DFT results

4H-silicon carbide, P-for-C substitution next to a N-for-C substitution | DFT-HSE06 | pairing energy (positive means attraction) for Fermi level at the valence band maximum: -0.44 eV | pairing energy (positive means attraction) for Fermi level in the middle of the gap: -0.44 eV | pairing energy (positive means attraction) for Fermi level at the conduction band minimum: 0.50 eV | pairing energy (positive means attraction) for neutral pair from neutral constituents: 0.50 eV
m-hafnium oxide, Ti-for-Hf substitution next to an Al-for-Hf substitution | DFT-HSE06 (remark: the host may rearrange around Al_Hf–Ti_Hf(+1); the host may rearrange around Al_Hf(+1)) | pairing energy (positive means attraction) for Al_Hf^1+ + Ti_Hf^0 -> (Al_Hf–Ti_Hf)^1+: 0.24 eV
alpha-quartz silica in P3221, Si vacancy next to a F-for-O substitution | DFT-HSE06 | pairing energy (positive means attraction) for Fermi level at the valence band maximum: 3.02 eV | pairing energy (positive means attraction) for Fermi level in the middle of the gap: 4.52 eV
bixbyite indium oxide in Ia-3, Sn-for-In substitution next to a Mg-for-In substitution | DFT-HSE06 | pairing energy (positive means attraction) for Fermi level in the middle of the gap: 0.41 eV | pairing energy (positive means attraction) for Fermi level at the conduction band minimum: 0.41 eV | pairing energy (positive means attraction) for neutral pair from neutral constituents: 2.25 eV
gallium arsenide, Be-for-Ga substitution next to a B-for-Ga substitution | DFT-HSE06 | pairing energy (positive means attraction) for Fermi level at the valence band maximum: -0.05 eV | pairing energy (positive means attraction) for Fermi level in the middle of the gap: -0.05 eV | pairing energy (positive means attraction) for Fermi level at the conduction band minimum: -0.05 eV | pairing energy (positive means attraction) for neutral pair from neutral constituents: -0.05 eV
hexagonal germanium dioxide, O vacancy next to an O vacancy | DFT-HSE06 | pairing energy (positive means attraction) for Fermi level in the middle of the gap: 0.10 eV | pairing energy (positive means attraction) for neutral pair from neutral constituents: 0.10 eV
β-silicon nitride, N vacancy next to a Hf-for-Si substitution | DFT-HSE06 (remark: some electrons of Hf_Si(-2) may be the host's own) | pairing energy (positive means attraction) for Fermi level at the conduction band minimum: 0.72 eV
tetragonal hafnium silicate in I41/amd, Hf vacancy next to a Ti-for-Hf substitution | PBE0 (remark: the host may rearrange around Ti_Hf–v_Hf(+1); the host may rearrange around v_Hf(+1)) | pairing energy (positive means attraction) for Ti_Hf^0 + V_Hf^1+ -> (Ti_Hf–V_Hf)^1+: 0.68 eV